Compound; System; Method; Result
the reactant complex of the gas-phase ligand exchange Ru(EtCp)(dmpd) + AlH3 → RuH(dmpd) + AlH2(EtCp); "singlet; dmpd: 2,4-dimethylpentadienyl"; ωB97X-D3(BJ); "S_rel (298 K, 1 bar, separated reactants as zero) -162.5 J/(mol K); r(Ru–Al) for the extra bond linking the two reactants 2.75 Å; order of the additional ruthenium-aluminum bond between the two reacting species from Mayer analysis 0.32; Σq_Hirshfeld (atoms of reactant 1) 0.42 e"
reactant complex of the gas-phase reaction Si(CH3)3(N(CH3)2) + cyclo[OSiH2OSiH2OSiH2OSiH2] → Si(CH3)3(OSiH2OSiH2OSiH2OSiH2N(CH3)2); "singlet; second reactant: a molecular model of a siloxane ring of four Si; surface modeled: silica"; ωB97X-D3(BJ); "S_rel (298 K, 1 bar, separated reactants as zero) -213.5 J/(mol K); Σq_Hirshfeld (atoms of reactant 1) 0.23 e"
reactant complex of the gas-phase oxidative addition CoCp(CO) + NH3 → CoH(NH2)Cp(CO); triplet electronic state; ωB97X-D3(BJ); "S_rel (298 K, 1 bar, separated reactants as zero) -115.7 J/(mol K); Σq_Hirshfeld (atoms of reactant 1) -0.22 e; net unpaired spin population on the atoms from the first reactant 1.94"
the reactant complex of the gas-phase abstraction MoOF4 + SiCl3 → MoOF3 + SiCl3F; doublet; ωB97X-D3(BJ); "S_rel (298 K, 1 bar, separated reactants as zero) -146.2 J/(mol K); r(Mo–Cl) for the extra bond linking the two reactants 2.99 Å; order of the additional molybdenum-chlorine bond between the two reacting species from Mayer analysis 0.26; Σq_Hirshfeld (atoms of reactant 1) -0.09 e; net unpaired spin population on the atoms from the first reactant 0.02"
the product complex of the gas-phase ligand exchange InCl3 + AlI3 → InCl2I + AlClI2; singlet; ωB97X-D3(BJ); "S_rel (298 K, 1 bar, separated reactants as zero) -162.4 J/(mol K); r(In–I) for the extra bond linking the two reactants 2.74 Å; order of the additional indium-iodine bond between the two reacting species from Mayer analysis 0.65; r(Cl–Al) for the extra bond linking the two reactants 2.23 Å; order of the additional chlorine-aluminum bond between the two reacting species from Mayer analysis 0.81; Σq_Hirshfeld (atoms of reactant 1) -0.09 e"
gas-phase pre-insertion complex of NbCl5 and SiH2 leading to Nb(SiH2Cl)Cl4; multiplicity = 1; ωB97X-D3(BJ); "S_rel (298 K, 1 bar, separated reactants as zero) -146.1 J/(mol K); r(Nb–H) for the extra bond linking the two reactants 1.93 Å; order of the additional niobium-hydrogen bond between the two reacting species from Mayer analysis 0.44; Σq_Hirshfeld (atoms of reactant 1) 0.07 e"
the product complex of the gas-phase ligand exchange CuCl + SiH2I2 → CuI + SiH2ClI; singlet; ωB97X-D3(BJ); "S_rel (298 K, 1 bar, separated reactants as zero) -132.9 J/(mol K); r(Cu–I) for the extra bond linking the two reactants 2.48 Å; order of the additional copper-iodine bond between the two reacting species from Mayer analysis 0.59; Σq_Hirshfeld (atoms of reactant 1) 0.13 e"
intermediate of the gas-phase ligand exchange Ti(N(CH3)2)4 + BH3 → TiH(N(CH3)2)3 + BH2N(CH3)2; singlet state, old and new bonds both present; ωB97X-D3(BJ); "S_rel (298 K, 1 bar, separated reactants as zero) -180.7 J/(mol K); r(Ti–B) for the extra bond linking the two reactants 2.31 Å; order of the additional titanium-boron bond between the two reacting species from Mayer analysis 0.28; r(Ti–H) for the extra bond linking the two reactants 2.20 Å; order of the additional titanium-hydrogen bond between the two reacting species from Mayer analysis 0.12; Σq_Hirshfeld (atoms of reactant 1) 0.23 e"
HfI4···SiF(OH)(OSiH3)2 reactant complex leading to Hf(OSiF(OSiH3)2)I3 and HI in the gas phase; "singlet; second reactant: a molecular model of a silanol beside a fluoride; surface modeled: silica"; ωB97X-D3(BJ); "S_rel (298 K, 1 bar, separated reactants as zero) -198.6 J/(mol K); Σq_Hirshfeld (atoms of reactant 1) -0.05 e"
pre-reaction complex of the gas-phase addition MoO2I2 + NH3 → Mo(NH2O)(OH)I2; multiplicity = 1; ωB97X-D3(BJ); "S_rel (298 K, 1 bar, separated reactants as zero) -144.8 J/(mol K); r(Mo–N) for the extra bond linking the two reactants 2.28 Å; order of the additional molybdenum-nitrogen bond between the two reacting species from Mayer analysis 0.44; Σq_Hirshfeld (atoms of reactant 1) -0.27 e"
the product complex of the gas-phase ligand exchange CrO2Cl2 + AlH3 → CrH(O)2Cl + AlH2Cl; singlet; ωB97X-D3(BJ); "S_rel (298 K, 1 bar, separated reactants as zero) -134.5 J/(mol K); r(Cr–Al) for the extra bond linking the two reactants 2.81 Å; order of the additional chromium-aluminum bond between the two reacting species from Mayer analysis 0.27; r(Cr–H) for the extra bond linking the two reactants 1.65 Å; order of the additional chromium-hydrogen bond between the two reacting species from Mayer analysis 0.54; r(Cl–Al) for the extra bond linking the two reactants 2.19 Å"
intermediate in the gas-phase ligand-exchange reaction ZrF4 + BH3 → ZrHF3 + BH2F; singlet state, old and new bonds both present; ωB97X-D3(BJ); "S_rel (298 K, 1 bar, separated reactants as zero) -131.9 J/(mol K); r(Zr–B) for the extra bond linking the two reactants 2.40 Å; order of the additional zirconium-boron bond between the two reacting species from Mayer analysis 0.31; r(Zr–H) for the extra bond linking the two reactants 2.23 Å; order of the additional zirconium-hydrogen bond between the two reacting species from Mayer analysis 0.20; Σq_Hirshfeld (atoms of reactant 1) 0.07 e"
intermediate of the gas-phase reaction RuCp2 + SiF(OSiH3)3 → RuCpF + Si(OSiH3)3(cyclo[CHCHCHCHCH]); "singlet, with both the old and the new bonds; second reactant: a molecular model of a fluoride; surface modeled: silica"; ωB97X-D3(BJ); "S_rel (298 K, 1 bar, separated reactants as zero) -194.3 J/(mol K); Σq_Hirshfeld (atoms of reactant 1) 0.46 e"
post-reactive complex for MoO2I2 + SiH(CH3)3 → MoH(O)2I + SiI(CH3)3 (ligand exchange, gas phase); multiplicity = 1; ωB97X-D3(BJ); "S_rel (298 K, 1 bar, separated reactants as zero) -147.7 J/(mol K); Σq_Hirshfeld (atoms of reactant 1) -0.13 e"
product complex of the gas-phase ligand exchange Ti(N(CH3)2)3Cp + AlH3 → TiH(N(CH3)2)2Cp + AlH2(N(CH3)2); multiplicity = 1; ωB97X-D3(BJ); "S_rel (298 K, 1 bar, separated reactants as zero) -203.7 J/(mol K); r(N–Al) for the extra bond linking the two reactants 1.91 Å; order of the additional nitrogen-aluminum bond between the two reacting species from Mayer analysis 0.67; Σq_Hirshfeld (atoms of reactant 1) 0.15 e"
intermediate in the gas-phase ligand-exchange reaction Al(C2H5)3 + BH3 → AlH(C2H5)2 + BH2CH2CH3; singlet state, old and new bonds both present; ωB97X-D3(BJ); "S_rel (298 K, 1 bar, separated reactants as zero) -165.2 J/(mol K); r(Al–B) for the extra bond linking the two reactants 2.15 Å; order of the additional aluminum-boron bond between the two reacting species from Mayer analysis 0.34; Σq_Hirshfeld (atoms of reactant 1) 0.23 e"